Calculated properties

| compound | space group | functional | remark | formation energy [eV/atom] | measured |
|---|---|---|---|---|---|
| FrAlTe₂ | P6₃/mmc | mBEEF | - | -0.70 | - |
| YPt2Sn | Fm-3m | r2SCAN meta-GGA | - | -0.93 | - |
| Ti₂Nb₂C₃N | Cmmm | HSE06 hybrid DFT | - | -1.04 | - |
| RbAcSeTe | R3m | BEEF-vdW | - | -1.68 | - |
| Ag₃Au₂Zn | P4/mmm | HSE06 hybrid DFT | doubtful: it includes the strain energy of another functional's geometry | -0.04 | - |
| YCoBN | P4/nmm | r²SCAN+rVV10 | - | -1.21 | - |
| BaWF₆ | R-3m | r²SCAN+SOC | doubtful: a missing or small moment may come from starting with too little spin, or none | -3.14 | - |
| AgCu₃ | Pmmm | r2SCAN meta-GGA | - | 0.09 | - |
| Ta2NbWCu2 | Cmmm | r²SCAN+SOC | - | 0.10 | - |
| Al₂STe₂ | I4₁md | r2SCAN meta-GGA | - | -0.69 | - |
| normal spinel MgAl₂O₄ | - | DFT-LDA | doubtful: it includes the strain energy of another functional's geometry | -3.43 | formation enthalpy -552.8 kcal/mol, or -3.425 eV/atom (spinel, 298 K) |
| SrMg4Sc | F-43m | HSE06 hybrid DFT | - | 0.00 | - |